DFT results

Task: estimate the GGA-PBEsol result for Hf2GeSi3N8 [Pm].
Answer: mean distance from Ge to its 4 nearest neighbours 1.840 Å and mean distance from Hf to its 4 nearest neighbours 2.033 Å

In experiments on TiSi2 (Fddd), the work function is 4 eV.
Task: estimate the GGA-PBEsol result for C54 TiSi2(001) (4.3-Å-thick slab).
Answer: work function 3.77 eV

Q: What does SevenNet-l3i5 (machine-learned potential) give for the (10-10) surface of RuNi [R-3m] (3.8 Å film)?
A: The surface energy is 1.88 J/m2.

Task: estimate the AM05 result for the neutral Sb_{Co} defect in skutterudite CoSb3 (Sb-rich environment, 32 atoms per supercell) (remark: doubtful: it includes the strain energy of another functional's geometry).
Answer: formation energy 3.27 eV

Q: What does GGA-PBE give for TaNb2N3 [Amm2]?
A: The formation energy is -1.14 eV/atom.

Q: What does LDA give for TiTa2NbC4 [P2/m] (remark: doubtful: it includes the strain energy of another functional's geometry)?
A: The formation energy is -0.75 eV/atom.

Task: estimate the GGA-PBEsol result for GaAlNAs(11-20) [P3m1] (5.3-Å-thick slab).
Answer: calculated smallest direct gap 1.140 eV

Q: What does r²SCAN give for HfNbSe4 [P2/m]?
A: The density of states within about 0.2 eV of the Fermi level is 0.390 states/eV per atom.

Q: What does r²SCAN+rVV10 give for HfPtS4 [P2/m] (remark: doubtful: the cell's symmetry or starting geometry may have kept it from a lower structure)?
A: The calculated smallest direct gap is 1.201 eV.

In experiments on SnO (P4/nmm), the ionisation energy is 4.65 eV (film, p-type, measured in air, photoelectron spectroscopy in air).
Task: estimate the PBE+D3(BJ) result for a 2D sheet of α-SnO [P4/nmm] (4-layer).
Answer: ionization energy 4.20 eV

Task: estimate the r²SCAN result for the In_{Sn} defect in Hf2CSn MAX phase (substitution level 1/8).
Answer: density of states within about 0.4 eV of the Fermi level 0.330 states/eV per atom

Task: estimate the r²SCAN result for Pd3Ni [C2/c].
Answer: density of states within about 0.2 eV of the Fermi level 0.829 states/eV per atom, spin polarisation near the Fermi level -59.56 % and largest spin moment on one atom 1.117 μB